RPBE predicts that grain-boundary diffusion of Zn along the (10-11)[1-210] symmetric tilt boundary of hcp Ru (remark: the same calculation in r2SCAN missed its lab check) has a migration barrier of the pair of substitutional Zn and a vacancy on Ru sites (along [1-210]) of 1.73 eV and a migration barrier of the pair of substitutional Zn and a vacancy on Ru sites (along [10-1-2]) of 2.34 eV.